[HSE06 hybrid DFT] paraelectric PbBi2Nb2O9: formation energy = -1.95 eV/atom
[DFT (PBEsol)] Mo2As3P in Cm: formation energy = -0.39 eV/atom